Computed values

CH3CH2OH* → CH3CHOH* + H* on Mo(110) precovered with 2.9 (CH3)3CN/nm², 1.75 nm² cell / harmonic transition-state theory on optB88-vdW//rev-vdW-DF2 (remark: the same calculation in rev-vdW-DF2 missed its lab check on clean surfaces' barriers; any barrier to entering the layer is left out) / log10 of the reactive uptake coefficient at 300 °C, excluding site blocking by the layer: -4.8
NH3(ads) → NH2(ads) + H(ads) on Ru(10-15) with 2.2 nm⁻² of preadsorbed trimethylenemethane, 1.35 nm² cell, tmm: trimethylenemethane / harmonic transition-state theory on RPBE//rev-vdW-DF2 (remark: the layer has a lower arrangement that the search missed; counts from the reactant's rearranged layer; the top may be too high, as its layer is in a higher form than the reactant's; the search may have missed a lower arrangement of the layer; any barrier to entering the layer is left out) / log10 of the reactive uptake coefficient at 300 °C, excluding site blocking by the layer: -3.4